We ran rev-vdW-DF2//r²SCAN+rVV10 on NF3 adsorbed on α-cristobalite SiO2(101) with 4.9 F per nm² (coverage 0.61 per nm², intact) (remark: not checked against measurements) and found that its adsorbate binding energy E_b (more negative = stronger binding) is -0.15 eV. We ran rev-vdW-DF2 on C2H6 adsorbed on Al/Cu-terminated θ-CuAl2(101) (remark: this method missed its lab check) and found that its adsorption energy ΔE_ads (exothermic negative) is -0.20 eV and its E_f (vs. CH₄(g), H₂(g)) is 0.51 eV. We ran RPBE on copper substituted on an Ni site at the coincidence interface of Pnma NiSi(010) with Ta-terminated TaN(0001) in the WC structure (one impurity atom per 1.42 nm², near-coincidence match of 5:19 surface cells, in-plane rotation 7.4°, misfit accommodated by straining TaN 3.5% and -3%) (remark: the same calculation in r2SCAN missed its lab check; an idealized interface, with no sites tried inside the TaN; the conductor would break within itself first) and found that its ΔW_sep per solute atom (Rice-Wang), solute on the NiSi fracture surface, negative for embrittlement is -0.26 eV. When perovskite SrHfO₃ with 1 La and 1 Li both substituting for Sr per 8 formula units (most stable configuration found, stress-free, Pm symmetry, pseudocubic setting (a ≤ b ≤ c)) is calculated with LDA (remark: not checked against measurements; includes local shifts around the defects), the polar displacement parallel to a averaged over hafnium sites is 0.025 Å, the average polar displacement of Hf along b is 0.000 Å, the average Hf polar off-centering along c is 0.045 Å and the ionic contribution to the polarization based on formal charges is 12.0 μC/cm².